Calculated properties

| Formula | Case | Method | Remark | Result |
|---|---|---|---|---|
| vacancy-compensated Sc-doped Pca2₁ HfO2, Sc on 6.25% of cation sites and vacancies on 1.56% of O sites | (001) film with εxx = εyy = +3% in the film plane, one Hf30Sc2O63 SQS supercell, homogeneous reversal via space group Pbcm, O atoms traversing the cation planes | r2SCAN+rVV10 | - | volume per cation site (at the transition state) 33.38 Å³; calculated band gap (at the transition state) 3.43 eV |
| polar orthorhombic Pca21 phase of HfO2 with sulfur on 3.12% of the anion sites | Hf32O62S2 cell relaxed to zero stress, spatially uniform P reversal passing through the tetragonal configuration | r2SCAN+rVV10 | the tetragonal structure is distorted | volume per cation site (at the transition state) 34.19 Å³; calculated band gap (at the transition state) 3.00 eV |
| (Be, Ge) co-doped layered hexagonal GaN with 16.7% Be and 16.7% Ge on the cation sites, layers held flat | σ = 0, single SQS configuration, Ga32Be8Ge8N48 | r2SCAN+rVV10 | - | volume per cation site 21.30 Å³; c/a ratio 1.494 |
| polar Pca2₁ phase of ZrO2 with 3.12 cat.% Al and Cl on 1.56% of anion sites | zero stress, single Zr31AlO63Cl SQS, homogeneous polarization switching via the tetragonal phase | r2SCAN+rVV10 | - | volume per cation site (at the transition state) 34.25 Å³; calculated band gap (at the transition state) 4.51 eV |
| polar Pca2₁ HfO2 with cation-site fractions of 6.25% La and 6.25% Ta | uniform switching with polar-spacer interchange, (001) film, ε_biax = +2%, one quasirandom Hf28La2Ta2O64 cell | r2SCAN+rVV10 | the band's highest image may be no saddle | volume per cation site (at the transition state) 35.12 Å³; calculated band gap (at the transition state) 4.29 eV |
| Sr-substituted wurtzite Zn0.67Mg0.33O (16.7% cation-site substitution) | zero pressure, single Zn24Mg16Sr8O48 SQS realization, uniform (no nucleation or domain walls) switching through the layered hexagonal structure | r2SCAN+rVV10 | - | volume per cation site (at the transition state) 24.81 Å³; c/a ratio (at the transition state) 1.267; calculated band gap (at the transition state) 2.11 eV |
| polar Pca2₁ HfO2 with cation-site fractions of 6.25% Ba and 12.5% Nb | zero stress, single Hf26Nb4Ba2O64 SQS, homogeneous polarization switching via Pbcm, O ions crossing the cation planes | r2SCAN+rVV10 | - | volume per cation site (at the transition state) 33.54 Å³; calculated band gap (at the transition state) 3.17 eV |
| ferroelectric orthorhombic ZrO2 (space group Pca21) with 3.12% of the anion sites occupied by N and 3.12% by H | unclamped Zr32O60N2H2 supercell, homogeneous polarization inversion that interconverts the polar and nonpolar layers | r2SCAN+rVV10 | - | volume per cation site (at the transition state) 34.08 Å³; calculated band gap (at the transition state) 3.93 eV |